Calculated properties

With r2SCAN+rVV10, we obtain for orthorhombic Ir4MgBa2Ge4 (Cmcm, No. 63) an E_f of -0.67 eV atom⁻¹. Calculations on the (103) face of tetragonal Re5MoTi4 (P4/mmm, No. 123) with r2SCAN yield an E_surf of 3.26 J m-2. Calculations on orthorhombic Cu3NaO2 (Ibam, No. 72) with HSE06 yield a net magnetization of 0.00 μB/atom. With phonons alone in PBEsol, at 300 K, with spin-orbit coupling, we obtain for trigonal Sn6PdBa2 (P-3m1, No. 164) a resistivity due to phonon scattering at 300 K, calculated with spin-orbit interaction of 37.25 μΩ·cm and an electron MFP at 300 K, SOC included of 6.4 nm. Calculations on sulvanite-type NbCu3Te4 with HSE06 yield a calculated minimum direct band gap of 2.01 eV. Calculations on Hf3ZnN (Pm-3m) with r2SCAN+rVV10 yield a cell volume per atom of 16.5 A^3/atom. Calculations on Ti3AlC4 (Pm-3m) with r2SCAN yield a ρ of 4.52 g cm⁻³, a formation energy ΔE_cp relative to the most competing phases of 233 meV/atom, a cohesive energy (E_coh) of 6.56 eV atom⁻¹ and an electronic DOS g(E_F) of 0.35 per eV per atom. With r2SCAN, from the Fermi surface, we obtain for epsilon-SnAg3 (Pmmn, No. 59) a mean plasma frequency of 6.50 eV. With r2SCAN, we obtain for orthorhombic Pt3Fe13 (Amm2, No. 38) a cell volume per atom of 12.7 A^3/atom. Calculations on the (10-2) face of monoclinic GaNa3S3 (P2_1/c, No. 14) with r2SCAN yield an ionisation energy of 4.76 eV. Calculations on zincblende CdS (F-43m, No. 216) with r2SCAN, for one domain at 0 K yield a magnitude of d_33 along [001] of 0.0 pC/N. Calculations on monoclinic V2O5 (C2/m, No. 12) with r2SCAN+D4 yield a compression modulus of 73 GPa. As measured, V2O5 (Pmmn) has a bulk modulus of 50 GPa.